| Compound | Space group | System | Functional | Remark | Result |
|---|---|---|---|---|---|
| KAlS2 | C2 | lead at the aluminum position (PbAl) (site 2 of 2), substituted fraction x = 1/8 | r2SCAN | - | M_tot per cell 1 μB; largest local magnetic moment (spin contribution) 0.238 μB |
| wolframite-type GaTaO4 | - | selenium at the gallium position (SeGa), substituted fraction x = 1/4 | r2SCAN | - | M_tot per cell 1 μB |
| TlMnAsI6 | P312 | neutral native manganese interstitial (Mn_i), periodic cell with 27 atoms | r²SCAN+rVV10 | - | M_tot per cell 20 μB; largest local magnetic moment (spin contribution) 4.612 μB |
| Ti2MoCo6Ni3 | R3m | neutral nickel on the cobalt site (NiCo) (next to 6 Co, 1 Mo, 2 Ni and 3 Ti), periodic cell with 36 atoms | PBEsol | doubtful | M_tot per cell 1.659 μB |
| sillimanite (Al2SiO5) | - | iron at the silicon position (FeSi), substituted fraction x = 1/4 | N12 | - | M_tot per cell 3.999 μB; largest local magnetic moment (spin contribution) 2.861 μB |
| cubic pyrochlore Ca2Ta2O7 | - | silicon at the oxygen position (SiO) (next to 4 Ca), substituted fraction x = 1/28 | r2SCAN | - | M_tot per cell 2 μB |
| CsBe2I5 | C2 | tellurium at the iodine position (TeI) (site 1 of 3), substituted fraction x = 1/20 | r2SCAN | - | M_tot per cell 1 μB; largest local magnetic moment (spin contribution) 0.360 μB |
| Zr2Ge3SiN8 | R3m | antimony at the silicon position (SbSi), substituted fraction x = 1/4 | LDA | - | M_tot per cell 0.926 μB; largest local magnetic moment (spin contribution) 0.268 μB |
| BaBr2 | P31m | neutral hydrogen in an interstitial position (H_i), periodic cell with 27 atoms | MS2 | - | M_tot per cell 1 μB; largest local magnetic moment (spin contribution) 0.241 μB |
| Y4Sc3InN8 | R3m | neutral Y vacancy (site 4 of 4), 48-atom cell | r²SCAN+rVV10 | doubtful: the moment doesn't fit the electron count, so bands are partly filled on this k-mesh | M_tot per cell 2.125 μB; largest local magnetic moment (spin contribution) 0.355 μB |
| MnN2Cl2 | C2/m | neutral chlorine on the nitrogen site (ClN), periodic cell with 35 atoms | rVV10 | not the ground state; doubtful: the cell isn't fully relaxed | M_tot per cell 37 μB; largest local magnetic moment (spin contribution) 4.499 μB |
| Na2LaO6I | R-3 | nitrogen at the oxygen position (NO), substituted fraction x = 1/18 | r²SCAN+D3(BJ)-ATM | - | M_tot per cell 1 μB; largest local magnetic moment (spin contribution) 0.692 μB |
| SrPuO4 | R-3m | tantalum at the plutonium position (TaPu), 14.3% Ta doping | HSE06 | - | M_tot per cell 11 μB; largest local magnetic moment (spin contribution) 2.587 μB |
| AlBNP | R3m | neutral P vacancy, 64-atom cell | r²SCAN+D3(BJ) | doubtful: the moment doesn't fit the electron count, so bands are partly filled on this k-mesh | M_tot per cell 0.778 μB; largest local magnetic moment (spin contribution) 0.088 μB |
| Li2PdBr6 | P-31m | neutral native lithium interstitial (Li_i), periodic cell with 27 atoms | r2SCAN | - | M_tot per cell 1 μB; largest local magnetic moment (spin contribution) 0.174 μB |
| tetragonal SrTiO3 | I4/mcm | nitrogen at the oxygen position (NO) (6-fold site), 16.7% N doping | PBEsol | - | M_tot per cell 1 μB; largest local magnetic moment (spin contribution) 0.481 μB |
| BaSrMnO4 | I4mm | Y substituting for Sr, 1 in 4 | PBEsol | doubtful: the moment doesn't fit the electron count, so bands are partly filled on this k-mesh | M_tot per cell 0.778 μB; largest local magnetic moment (spin contribution) 2.690 μB |
| VMn3Te8 | - | neutral vanadium on the manganese site in a sheet, periodic cell with 36 atoms | PBEsol | doubtful | M_tot per cell 25.96 μB |
| gamma-TeO2 | - | phosphorus at the oxygen position (PO) (next to 1 Te), 12.5% P doping | WC | - | M_tot per cell 1 μB; largest local magnetic moment (spin contribution) 0.304 μB |
| UWB4 | Cmmm | neutral tungsten-site vacancy (VW), periodic cell with 24 atoms | HSE06 | doubtful | M_tot per cell 7.023 μB |
| Al8PAs7 | R3 | silicon at the phosphorus position (SiP), substituted fraction x = 1/4 | GAM | doubtful: the k-mesh, or the interpolation on it, may be too coarse | M_tot per cell 0.249 μB; largest local magnetic moment (spin contribution) 0.027 μB |
| Mn2Rh9Cu | P4/mmm | neutral rhodium-site vacancy (VRh) (site 3 of 4), periodic cell with 48 atoms | r2SCAN | doubtful | M_tot per cell 26.64 μB |
| RbScSe2O6 | P63mc | fluorine at the oxygen position (FO) (4-fold site), substituted fraction x = 1/24 | r2SCAN | - | M_tot per cell 1 μB; largest local magnetic moment (spin contribution) 0.198 μB |
| spinel ZnGa2O4 | - | niobium at the zinc position (NbZn), substituted fraction x = 1/4 | N12 | doubtful: the moment doesn't fit the electron count, so bands are partly filled on this k-mesh | M_tot per cell 2.117 μB; largest local magnetic moment (spin contribution) 1.448 μB |